Ga6AsP2Sb3 [P31m, #157]; r²SCAN; density of states within about 0.4 eV of the Fermi level: 0.043 states/eV per atom
TiNb5C3N3 [Cm, #8], O_C center (site 2 of 3), with 11.1% oxygen; PBEsol; density of states within about 0.4 eV of the Fermi level: 0.425 states/eV per atom
Nb2W2SSe7 [Pm, #6], As_Se center (site 7 of 7), site fraction 1/14; PBE+D3(BJ); density of states within about 0.4 eV of the Fermi level: 0.432 states/eV per atom
scandium indium aluminum arsenide ScInAlAs3 [P3m1, #156], C_As center (next to 3 In and 3 Sc), with 16.7% carbon; PBE; density of states within about 0.4 eV of the Fermi level: 0.372 states/eV per atom
HfZr3CN3 [Pmmm, #47], Mo_Hf center, site fraction 1/4; r²SCAN; density of states within about 0.4 eV of the Fermi level: 0.258 states/eV per atom
MoN [P63/mmc], neutral C interstitial, 32-atom cell; PBE; density of states within about 0.4 eV of the Fermi level: 0.413 states/eV per atom
Hf2CSn MAX phase, Pb_Sn center, with 25% lead; PBEsol; density of states within about 0.4 eV of the Fermi level: 0.361 states/eV per atom
1T-TiS2 [P-3m1], Sc substituting for Ti, under +3% of biaxial strain in the (0001) plane, 16.7% Sc; GFN1-xTB (tight binding) (remark: doubtful: it relaxed to a cell whose proportions differ from the given one's by over 8%); density of states within about 0.4 eV of the Fermi level: 0.785 states/eV per atom